Simulation summary

With PBEsol ΔSCF on r²SCAN+rVV10 geometries, we obtain for a surface Mo atom (bonded to 10 Mo, and to F of the adsorbate; 0.1 Å above the adsorbate-free surface's top heavy atom; one of 5 alike) beside intact adsorbed WF6 on bare Mo(110) (coverage 0.89 per nm²) (remark: its lab check passed, but had no case like this; partly dissociated, with a bond stretched by over 18%; at best metastable, as a reacted form is lower) a Mo 3d5/2 BE (vs. E$_{F}$, one-point calibration to experiment) of 227.89 eV and a ΔBE(Mo 3d5/2) vs. the substrate peak of 0.00 eV.